Calculated properties

## HO2⁻ oxidation of the germanium–hydrogen bond of GeH(GeH3)2-H, a cluster representing germanium, in aqueous medium, oxidation by a one-step mechanism, 1 mol dm⁻³ etchant, 6 explicit water molecules added
ωB97M-V/C-PCM//B3LYP-D4 results
remark: this method missed its lab check; probably too high, as this functional overestimates saddles with a long O-O bond; ωB97M-V's barriers for Ge and SiGe are far above those from measured etch rates
Δ‡G at 25 °C (greatest increase from the reactants or any preceding local minimum): 149.2 kJ mol⁻¹
log10 of the pseudo-first-order Eyring rate constant per bond in s⁻¹ at 25 °C and 1 mol/L etchant: -13.4

## Mn-for-Si substitution at the β-Si3N4(0001)/Si-terminated CoSi2(111) CSL interface, 1 solute per 0.49 nm², 4:1 surface unit cell match, twist angle 0°, Si3N4 strain -1.2% and -1.2%
r²SCAN results
remark: not checked against measurements; an idealized interface, with no sites tried inside the Si3N4; the fracture surfaces are metastable
E_seg,FS (substitutional site in bulk CoSi2, solute on the CoSi2 fracture surface, negative if favourable): -0.62 eV

## Hf0.5Zr0.5O2 + 3.12 at.% Ca (cation basis), orthorhombic Pbca, antipolar, with 1.56% of O sites empty to balance the dopant charge, lattice-matched to the polar phase's (001) plane under -2% biaxial strain, own minimum-energy orientation, cation disorder from a single Zr16Hf15CaO63 SQS
r2SCAN+rVV10 results
effective number of nearest neighbors of O: 3.4
mean bond length around O: 2.137 Å

## ZrO2 + 3.12 at.% Sr (cation basis), orthorhombic Pbca, antipolar, with 1.56% of O sites empty to balance the dopant charge, lattice-matched to the polar phase's (111) plane under -3% biaxial strain, own minimum-energy orientation, cation disorder from a single Zr31SrO63 SQS
GGA-PBEsol results
remark: not checked against measurements
energy above the polar Pca2_1 film: -23.3 meV per formula unit

## reaction Pt(CH3)(Cp)* → Pt(CH3)* + (Cp)* on Si-terminated PtSi(011) (axes b < a < c)
rev-vdW-DF2 results
breaking Pt-C bond distance at the TS: 2.54 Å
imaginary frequency of the transition state (magnitude, rigid slab): 133 cm^-1
net adsorbate charge at the transition state from Bader analysis: -1.33 e
change in forward activation energy on including zero-point energy: -0.08 eV

## the reaction Sc(acac)3(g) + 3 [AlH(CH3)2]2(g) → Al3Sc(s) + 3 Al(acac)(CH3)2(g) + 6 CH4(g), acac: acetylacetonate
r2SCAN+rVV10//rev-vdW-DF2 results
remark: this method missed its lab check, putting depositions too far uphill
electronic contribution to the reaction energy: -4.23 eV
free energy of reaction, ΔG_r, at 200 °C and a partial pressure of 1 bar for each gas: -6.45 eV
free energy of reaction, ΔG_r, at 300 °C and a partial pressure of 1 bar for each gas: -6.97 eV
free energy of reaction, ΔG_r, at 400 °C and a partial pressure of 1 bar for each gas: -7.48 eV

## TiCl4(cr), molecular crystal, space group P21/c, Z = 4 in the primitive cell
r2SCAN+rVV10//rev-vdW-DF2 results
remark: the same calculation in rev-vdW-DF2 missed its lab check on differences between like compounds
static sublimation energy without vibrational contributions: 53.4 kJ mol⁻¹
ΔH_sub(298 K): 48.4 kJ mol⁻¹

## amorphous SiO2 with one OH group to six Si (modelled as Si36O75H6), one HCl molecule, at one cell's bottleneck, in a ring of 10 Si and 10 O atoms, centred 0.68 Å from the nearest atom of the undisturbed glass, closest contact H to O 1.56 Å
transition-state theory on r2SCAN+rVV10 results
remark: not checked against measurements; the glass is a bond-switching model; may hold only below about 10^5 Pa; the top is approximate, as no saddle converged; uncertain by an order of magnitude or more; a real film may be far more permeable
log₁₀ gas permeability in mol·m/(m²·s·Pa), that cell, dilute limit, 25 °C: -44.2

## a-InGaZnO (In:Ga:Zn = 1:1:2), O atom (bonded to 1 In, 1 Ga and 2 Zn; 3.67 Å from the defect) at an O vacancy holding two H (charge 0; as two H on metals; the missing O was bonded to 1 In and 3 Zn; nearest metals Zn at 1.8 Å, In at 2.1 Å, Zn at 2.1 Å, Zn at 2.6 Å and Zn at 3.5 Å)
r²SCAN results
remark: not checked against measurements; a learned potential made the glass; with the core hole its sign may differ
O 1s XPS binding energy shift (initial-state approximation) referenced to the mean of all O sites in the defect-free film: 0.28 eV
initial-state O 1s core-level binding energy shift relative to the same atom in the defect-free structure: 0.11 eV

## amorphous In-Zn oxide (In:Zn = 1:1), O atom (bonded to 1 In and 2 Zn; 3.14 Å from the defect) at an O vacancy (charge 0; the missing O was bonded to 1 In and 3 Zn; nearest metals In at 1.7 Å, Zn at 1.7 Å, Zn at 1.7 Å, Zn at 2.6 Å and Zn at 3.3 Å)
HSE06 on r2SCAN geometries results
remark: such values missed their lab check; a learned potential made the glass
nuclear quadrupole coupling constant C_Q of ¹⁷O: 4.61 MHz

## monoclinic HfO2 (P21/c), Os on Hf's site, net spin 0 μB at charge -2 and 1 μB at charge -3
HISS results
remark: a lower electronic state was found; one charge is never the lowest (negative U); one vibration describes it poorly; the carrier changes its orbital on the way; the host also self-traps holes; from an extrapolated curve; such barriers missed their lab check, and real ones can be far lower
activation barrier for capture of a hole at charge -3, Marcus model: 0.74 eV

## CH3CCCCH3(ads) → CH3CC(ads) + CH3C(ads) on mixed-terminated (Al/Ni) NiAl(110)
rev-vdW-DF2 results
remark: this method missed its lab check
forward activation barrier from the adsorbed reactant: 1.31 eV